Simulation summary

compound, symmetry, system, method, result
YMg16Al12, I-43m, (100) surface, DFT (r2SCAN), γ_surf 0.8 J/m2
LiYS2, "R-3m, no. 166", -, DD-RSH-CAM with spin-orbit coupling, computed band gap 3.4 eV